crystal & space group & case & theory & remark & result & expt. \\
\hline
La$_{2}$SiO$_{5}$ & C2/c & (001)-plane biaxial strain: +3%, cell clamped out of plane & DFT (r2SCAN) & - & lowest optical phonon at the zone centre (negative if imaginary) 58.62 cm⁻¹; mean electronic relative permittivity 3.289; long-wavelength refractive index (mean over directions) 1.813 & unstrained La2SiO5 (P21/c): refractive index 1.855 (at 589 nm, middle principal value) \\
FeCo$_{3}$Mn$_{4}$ & P4/mmm & - & DFT (LDA) & - & lowest optical phonon at the zone centre (negative if imaginary) 124.1 cm⁻¹ & - \\
Cu2HfP2 & P-3m1 & -1% biaxial strain in the (0001) plane & PET-OMAD-S (machine-learned potential) & - & lowest optical phonon at the zone centre (negative if imaginary) 109.5 cm⁻¹ & - \\
Ni$_{2}$PtCu$_{5}$ & I4/mmm & - & DFT-PBEsol & - & lowest optical phonon at the zone centre (negative if imaginary) 109.2 cm⁻¹ & - \\
nickeline (NiAs) & - & (10-10)-plane biaxial strain: +1.5% & PET-OMat-S (machine-learned potential) & - & lowest optical phonon at the zone centre (negative if imaginary) 115.1 cm⁻¹ & - \\
Cu$_{2}$Ta & Cmcm & - & PET-OMat-S (machine-learned potential) & - & lowest optical phonon at the zone centre (negative if imaginary) 88.94 cm⁻¹ & - \\
Ni$_{3}$N$_{2}$ & R-3c & - & hybrid DFT (HSE06) & doubtful: it relaxed to a cell whose proportions differ from the given one's by over 8% & lowest optical phonon at the zone centre (negative if imaginary) -246.5 cm⁻¹ & - \\
La8As2Te4SeS & C2/m & - & DFT-PBEsol & - & lowest optical phonon at the zone centre (negative if imaginary) 61.09 cm⁻¹ & - \\
K2MgI4 & Cmmm & - & DFT-PBEsol & - & lowest optical phonon at the zone centre (negative if imaginary) 41.31 cm⁻¹ & - \\
ordered AlAs$_{0.25}$Sb$_{0.75}$ & I-42m & - & DFT-PBEsol & - & lowest optical phonon at the zone centre (negative if imaginary) 67.00 cm⁻¹ & - \\
Hf4ZrAg5 & P4/mmm & - & DFT-PBEsol & - & lowest optical phonon at the zone centre (negative if imaginary) 36.61 cm⁻¹ & - \\
AlFe$_{2}$Si & P4/mmm & - & DFT-PBEsol & - & lowest optical phonon at the zone centre (negative if imaginary) 217.2 cm⁻¹ & - \\
CS$_{14}$ & R-3m & at 3 GPa & HSE06+D3(BJ) & - & lowest optical phonon at the zone centre (negative if imaginary) 38.11 cm⁻¹ & - \\
C$_{2}$H$_{12}$F$_{6}$N$_{6}$Ti & C2/m & at 8 GPa & rVV10 & - & lowest optical phonon at the zone centre (negative if imaginary) 64.04 cm⁻¹ & - \\
HgAgS & Ima2 & - & MACE-MPA-0+D3(BJ) (machine-learned potential) & - & lowest optical phonon at the zone centre (negative if imaginary) -37.97 cm⁻¹ & - \\
ordered Sn$_{0.4}$Ge$_{0.6}$S$_{0.2}$Se$_{0.8}$ & R3m & - & MACE-MPA-0 (machine-learned potential) & - & lowest optical phonon at the zone centre (negative if imaginary) 33.59 cm⁻¹ & - \\
CdLi$_{2}$GeSe$_{3}$Te & Cm & - & PET-MAD-S 1.6 (machine-learned potential) & - & lowest optical phonon at the zone centre (negative if imaginary) 51.50 cm⁻¹ & - \\
In$_{5}$Au$_{3}$Ag$_{3}$Pd & P3m1 & - & PET-OMat-S (machine-learned potential) & - & lowest optical phonon at the zone centre (negative if imaginary) -28.11 cm⁻¹ & - \\
TiV$_{4}$SSe$_{9}$ & P3m1 & - & rVV10 & - & lowest optical phonon at the zone centre (negative if imaginary) 16.48 cm⁻¹ & - \\
Ni$_{3}$CoMn$_{6}$ & P4mm & - & SevenNet-l3i5 (machine-learned potential) & - & lowest optical phonon at the zone centre (negative if imaginary) 67.12 cm⁻¹ & - \\
Ru$_{8}$Co & I4/mmm & - & DFT-PBEsol & - & lowest optical phonon at the zone centre (negative if imaginary) 144.6 cm⁻¹ & - \\
ordered Hg$_{0.2}$Cd$_{0.8}$Se & I-4 & - & PET-OMAD-S (machine-learned potential) & - & lowest optical phonon at the zone centre (negative if imaginary) 34.46 cm⁻¹ & - \\
Zn$_{3}$AuPt$_{4}$ & I4/mmm & - & SevenNet-l3i5 (machine-learned potential) & - & lowest optical phonon at the zone centre (negative if imaginary) 60.54 cm⁻¹ & - \\
MoTa$_{8}$ & I4/mmm & - & DFT (r2SCAN) & - & lowest optical phonon at the zone centre (negative if imaginary) 77.33 cm⁻¹ & - \\
K4ThS4 & C2/m & - & DFT-PBEsol & - & lowest optical phonon at the zone centre (negative if imaginary) 73.95 cm⁻¹; mean electronic relative permittivity 3.716; long-wavelength refractive index (mean over directions) 1.928 & - \\
ordered ZnSe$_{0.2}$Te$_{0.8}$ & I-4m2 & - & CAM-B3LYP & - & lowest optical phonon at the zone centre (negative if imaginary) 47.98 cm⁻¹ & - \\
Pd$_{5}$Co & Cmmm & - & EAM (force field) & - & lowest optical phonon at the zone centre (negative if imaginary) 118.6 cm⁻¹ & - \\
InGeO$_{3}$ & P-31m & - & DFT-PBEsol & - & lowest optical phonon at the zone centre (negative if imaginary) 79.25 cm⁻¹; mean electronic relative permittivity 4.298; long-wavelength refractive index (mean over directions) 2.073 & - \\
Au$_{4}$Pd & Immm & - & EAM (force field) & - & lowest optical phonon at the zone centre (negative if imaginary) 43.25 cm⁻¹ & - \\
HoAs2O4I & P4/mmm & - & MACE-MPA-0 (machine-learned potential) & - & lowest optical phonon at the zone centre (negative if imaginary) -228.7 cm⁻¹ & - \\
AuCa$_{2}$O$_{2}$I & R-3m & - & MACE-MPA-0 (machine-learned potential) & - & lowest optical phonon at the zone centre (negative if imaginary) 47.40 cm⁻¹ & - \\
Cu$_{7}$Ru$_{2}$ & Immm & - & DFT (r2SCAN) & - & lowest optical phonon at the zone centre (negative if imaginary) 50.72 cm⁻¹ & - \\